Computed values

Within SCAN, a (110) slab of lead tin selenide Pb3SnSe4 (P4/mmm) (film thickness 15.1 Å) is found to have an ionization potential of 4.29 eV.

Within DFT (LDA), a free-standing 2D crystal of zirconium rhenium selenide ZrReSe4 (C2/m) (2-layer) is found to have a work function of 5.55 eV.

Within DFT-HSE06, a neutral Nb vacancy in ScNb2Si2 (P4/mbm) (30-atom cell, from the pure elements) (remark: doubtful: it includes the strain energy of another functional's geometry) is found to have a defect formation energy of 4.12 eV.

Within DFT-PBEsol, the gallium aluminum arsenide GaAl2As3 (Cm) is found to have a volume of 23.0 Å³ per atom.

Within DFT-r2SCAN, substitutional Cd on the Al site (Cd_Al) (13-fold site) in Ti-Fe-Al compound TiFe2Al5 (I4/mmm) (on 1 of 20 sublattice sites) is found to have a substitution energy of 1.06 eV.

The (110) surface of TaVW4 (P4/mmm) (4.4 Å film) was studied in DFT-r2SCAN, where its surface energy equals 3.29 J/m².

Within DFT-r2SCAN, the palladium platinum nickel germanide PdPt2NiGe2 (P3m1) is found to have a density of states within about 0.2 eV of the Fermi level of 0.360 states/eV per atom.

A neutral vacancy on the Pt sublattice (V_Pt) (next to 2 Ag, 8 Pt and 2 Zr) in Zr-Pt-Ag compound ZrPt6Ag (P4/mmm) (32-atom supercell, referenced to the pure elements) was studied in DFT (LDA) (remark: doubtful: it includes the strain energy of another functional's geometry), where its defect formation energy equals 2.04 eV.